First-principles data

monoclinic ZrO$_2$, complex formed by yttrium at the zirconium position and carbon at the oxygen position, charge +2, spin 1/2, on the O site with 3 Zr at a mean 2.09 Å, about C1 symmetry, nucleus: Zr with 6 O at 2.04 to 2.32 Å and 1 C at 2.54 Å, 2.54 Å from the atom with the most spin
functional: r2SCAN on HSE06 geometries
remark: the isotropic part lacks core polarization; in a test radical the isotropic part was over 25% off the all-electron value
⁹¹Zr dipolar hyperfine term T (A∥ = a$_{iso}$ + 2T): -6.88 MHz